DFT results

According to r²SCAN+rVV10, a surface N atom (bonded to 4 Ta, and to C of the adsorbate; 0.3 Å above the adsorbate-free surface's top heavy atom) beside intact adsorbed HCOOH on adsorbate-free cubic-phase TaN(100) with structural distortion (coverage 0.65 per nm²) (remark: the thin slab distorts; the surface is metastable, as it has a lower form; at best metastable, as a reacted form is lower) has a shortest N–Ta bond length of 2.21 Å, a max. N-Ta bond distance of 2.33 Å and a surface–adsorbate N–C bond length of 1.46 Å.